{"formula": "3C-SiC", "sg": "F-43m", "case": "+1% (110) biaxial strain", "xc": "PBEsol", "energy difference ΔE with respect to the unstrained lattice [meV atom⁻¹]": 3.562, "mean in-plane normal stress in the tension-positive convention [GPa]": 5.438}
{"formula": "RbAgH2Cl4", "sg": "I222", "xc": "mTASK", "remark": "doubtful", "directional harmonic mean hole mass ⟨1/mh*⟩⁻¹ [m_0]": 4.399}
{"formula": "BaLaO", "sg": "P4/nmm", "xc": "r2SCAN", "min. optical phonon freq. at Γ (imag. as negative) [cm⁻¹]": 18.81}
{"formula": "Co4Nb3V", "sg": "I4/mmm", "xc": "r2SCAN", "volume [Å³/atom]": 13}
{"formula": "TiPdAu2", "sg": "Pmmn", "xc": "LDA", "average DOS within approximately ±0.2 eV of the Fermi level [states/eV per atom]": 0.633}
{"formula": "Ta2WCN2", "sg": "Cm", "xc": "r2SCAN", "volume [Å³/atom]": 11}
{"formula": "ordered In0.5Al1.5NAs", "sg": "P3m1", "xc": "AM05", "average DOS within approximately ±0.2 eV of the Fermi level [states/eV per atom]": 0.082}
{"formula": "InGaS2Se", "sg": "Cm", "case": "+0.75% (001) biaxial strain", "xc": "HSE06", "computed band-gap energy [eV]": 1.4}
{"formula": "Na2PbI4", "sg": "Cmmm", "xc": "r2SCAN", "remark": "doubtful", "directional harmonic mean hole mass ⟨1/mh*⟩⁻¹ [m_0]": 1.029}
{"formula": "scheelite-type BaWO4", "sg": "I4_1/a", "case": "+2% (001) biaxial strain", "xc": "PET-OMat-S (machine-learned potential)", "volume [Å³/atom]": 18}
{"formula": "CdSnS2", "sg": "P63mc", "xc": "r2SCAN+rVV10", "cell length a [Å]": 3.994, "lattice constant c [Å]": 15.06, "theoretical density [g/cc]": 4.713, "mean NN distance [Å]": 2.578}
{"formula": "YAuSO", "sg": "Cm", "xc": "HISS+SOC", "computed band-gap energy [eV]": 2.9}
{"formula": "ordered CdS0.5Se0.5", "sg": "I4_1/amd", "case": "+0.75% (001) biaxial strain", "xc": "r2SCAN", "volume [Å³/atom]": 22}
{"formula": "TiMo5Sb2", "sg": "P-4m2", "xc": "PBEsol", "min. optical phonon freq. at Γ (imag. as negative) [cm⁻¹]": 112.5, "phonon resistivity ρph perpendicular to c at room temperature [μΩ·cm]": 18.44, "phonon-limited resistivity along the c axis at room temperature [μΩ·cm]": 23.74, "total EPC strength λ": 0.449, "electron MFP at room temperature [nm]": 5.740}
{"formula": "LaNdIn2O2", "sg": "Imma", "xc": "SevenNet-0 (machine-learned potential)", "bulk modulus [GPa]": 57}
{"formula": "PrMnSi", "sg": "P4/nmm", "case": "on the lattice of PrRhSi", "xc": "EV93", "computed band-gap energy [eV]": 0.0}
{"formula": "SnB2O3Br2", "sg": "P31m", "xc": "rVV10", "remark": "doubtful: the gap is so narrow that the bands may be inverted", "CBM effective mass [m_0]": 1.12}
{"formula": "FePdAl2", "sg": "P4/mmm", "xc": "HSE06", "min. optical phonon freq. at Γ (imag. as negative) [cm⁻¹]": 148.0}
{"formula": "Ti3Cr2Si2C7", "sg": "R3m", "xc": "r2SCAN", "net magnetization [μB/atom]": 0.3}
{"formula": "Cs2HgGeSe4", "sg": "I-42m", "case": "-1.2% uniaxial strain along [110]", "xc": "HSE06", "computed smallest valence-to-conduction band gap at the same k-point [eV]": 2.575}
{"formula": "CoPd3Si8", "sg": "Cmmm", "xc": "PET-OMat-S (machine-learned potential)", "remark": "without LO-TO splitting", "highest phonon wavenumber at q = 0 (without LO–TO splitting) [cm⁻¹]": 342}
{"formula": "Fe3SnAl2", "sg": "P4/mmm", "case": "at the lattice parameters of Fe3GaAl2", "xc": "HSE03", "remark": "doubtful: the cell isn't fully relaxed", "average DOS within approximately ±0.2 eV of the Fermi level [states/eV per atom]": 0.442, "spin polarization near EF [%]": -57.74, "largest single-site spin moment (m_max) [Bohr magnetons]": 2.669}
{"formula": "Ga3Al2N4Sb", "sg": "R3m", "xc": "PBEsol", "remark": "doubtful", "average DOS within approximately ±0.2 eV of the Fermi level [states/eV per atom]": 0.146}
{"formula": "LuSbI6", "sg": "C2", "xc": "HSE06+D3", "min. optical phonon freq. at Γ (imag. as negative) [cm⁻¹]": 32.82}